Simulation summary

Zr2Pd5Zn5 (Cm)
functional: PET-OMat-S (machine-learned potential)
minimum optical phonon frequency ω_min at the Γ point (imaginary modes negative): -58.29 cm⁻¹